DFT results

TiVO4 (I-4m2), F222 starting geometry by PBE -> net magnetic moment μ 0.17 μB per atom
Ca3ScCrO6 (R-3c) by PBE+U -> net magnetic moment μ 0.00 μB per atom